Within WC, rock-salt PbS (+3% biaxial strain in the (111) plane) is found to have a strain energy E_s of 11.59 meV per atom and a half-trace of the in-plane stress tensor (compression negative) of 2.329 GPa. B₂NP (P-4m2, No. 115) (+0.5% uniaxial strain along [001]) was studied in DFT (LDA), where its strain energy E_s equals 0.323 meV per atom and its uniaxial stress (+ tensile, − compressive) equals 2.419 GPa. hcp Mg (P6₃/mmc, No. 194) (-3% biaxial strain in the (0001) plane) was studied in DFT-r2SCAN (remark: doubtful), where its strain energy E_s equals 10.06 meV per atom. cooperite (PtS) (+1.5% uniaxial strain along [001]) was studied in DFT-r2SCAN, where its strain energy E_s equals 2.636 meV per atom and its uniaxial stress (+ tensile, − compressive) equals 3.024 GPa. B3 BeTe (+1% uniaxial strain along [111], other dimensions held) was studied in GFN1-xTB (tight binding), where its strain energy E_s equals 1.254 meV per atom and its uniaxial stress (+ tensile, − compressive) equals 1.846 GPa. hexagonal ReB₂ (-1% uniaxial strain along [0001]) was studied in PET-OMAD-S (machine-learned potential), where its strain energy E_s equals 2.301 meV per atom and its uniaxial stress (+ tensile, − compressive) equals -8.400 GPa. cubic GaAs (+3% uniaxial strain along [001]) was studied in Tersoff (force field), where its strain energy E_s equals 6.192 meV per atom and its uniaxial stress (+ tensile, − compressive) equals 2.977 GPa. CdO (Fm-3m, No. 225) (-0.75% biaxial strain in the (111) plane) was studied in PBE+D3(BJ), where its strain energy E_s equals 0.873 meV per atom and its half-trace of the in-plane stress tensor (compression negative) equals -1.432 GPa. Within DFT-PBEsol, zinc-blende AlP (F-43m) (+2% uniaxial strain along [111], other dimensions held) is found to have a strain energy E_s of 4.166 meV per atom and a uniaxial stress (+ tensile, − compressive) of 3.244 GPa. Within PET-OMAD-S (machine-learned potential), wurtzite AlN (P6₃mc, No. 186) (+3% uniaxial strain along [11-20]) is found to have a strain energy E_s of 8.507 meV per atom and a uniaxial stress (+ tensile, − compressive) of 8.499 GPa. α-GeTe (R3m, No. 160) (+3% biaxial strain in the (11-20) plane) was studied in DFT (LDA), where its strain energy E_s equals 14.16 meV per atom and its half-trace of the in-plane stress tensor (compression negative) equals 2.631 GPa. LaSF (P4/nmm, No. 129) (+3% biaxial strain in the (001) plane, other dimensions held) was studied in PET-MAD-S 1.6 (machine-learned potential), where its strain energy E_s equals 21.61 meV per atom and its half-trace of the in-plane stress tensor (compression negative) equals 5.619 GPa. wurtzite InN (P63mc) (+3.6% uniaxial strain along [11-20], other dimensions held) was studied in PET-MAD-S 1.6 (machine-learned potential), where its strain energy E_s equals 13.09 meV per atom and its uniaxial stress (+ tensile, − compressive) equals 7.367 GPa. PtHfSi (F-43m, No. 216) (+0.75% biaxial strain in the (111) plane) was studied in RPBE, where its strain energy E_s equals 1.841 meV per atom and its half-trace of the in-plane stress tensor (compression negative) equals 2.046 GPa. Within DFT-r2SCAN, fluorite CdF2 (Fm-3m) (+2.4% biaxial strain in the (001) plane, other dimensions held) is found to have a strain energy E_s of 10.50 meV per atom and a half-trace of the in-plane stress tensor (compression negative) of 5.713 GPa. tetragonal SrC₂ (+2% uniaxial strain along [110]) was studied in DFT-PBEsol, where its strain energy E_s equals 1.868 meV per atom and its uniaxial stress (+ tensile, − compressive) equals 1.735 GPa. half-Heusler PtHfGe (F-43m, No. 216) (+1% biaxial strain in the (110) plane) was studied in MACE-MPA-0 (machine-learned potential), where its strain energy E_s equals 2.924 meV per atom and its half-trace of the in-plane stress tensor (compression negative) equals 2.350 GPa. Within DFT-PBEsol, Au (Fm-3m, No. 225) (+1% biaxial strain in the (001) plane) (remark: doubtful) is found to have a strain energy E_s of -0.482 meV per atom. rock-salt CaSe (Fm-3m) (-1% biaxial strain in the (001) plane) was studied in PBE+D3, where its strain energy E_s equals 2.147 meV per atom and its half-trace of the in-plane stress tensor (compression negative) equals -1.414 GPa. GaBAs₂ (P-4m2, No. 115) (-2.4% uniaxial strain along [110]) was studied in DFT-PBE, where its strain energy E_s equals 3.885 meV per atom and its uniaxial stress (+ tensile, − compressive) equals -2.737 GPa. fcc Ca (Fm-3m) (+1.5% shear strain between [001] and [110]) was studied in MEAM (force field), where its strain energy E_s equals 0.308 meV per atom and its σ_shear equals 0.152 GPa. B1 ZrC (+1.5% biaxial strain in the (001) plane) was studied in PET-OMAD-S (machine-learned potential), where its strain energy E_s equals 9.542 meV per atom and its half-trace of the in-plane stress tensor (compression negative) equals 7.814 GPa. Within PET-OMAD-S (machine-learned potential), Mg₃NF₃ (Pm-3m, No. 221) (+2.4% biaxial strain in the (111) plane) is found to have a strain energy E_s of 9.477 meV per atom and a half-trace of the in-plane stress tensor (compression negative) of 5.815 GPa. Within SevenNet-0 (machine-learned potential), δ-Ni₂Al₃ (+3% uniaxial strain along [0001], other dimensions held) is found to have a strain energy E_s of 8.534 meV per atom and a uniaxial stress (+ tensile, − compressive) of 6.239 GPa.